Simulation summary

| crystal | space group | functional | result |
|---|---|---|---|
| NiGeO3 | R-3, no. 148 | r2SCAN+U | rms displacement along one axis at 298 K (Ni) 0.061 Å; rms displacement along one axis at 298 K (Ge) 0.054 Å; rms displacement along one axis at 298 K (O) 0.064 Å |
| CaZrS3 (calcium zirconium sulfide) | Pnma, no. 62 | r2SCAN | rms displacement along one axis at 298 K (Ca) 0.106 Å; rms displacement along one axis at 298 K (Zr) 0.081 Å; rms displacement along one axis at 298 K (S) 0.087 Å |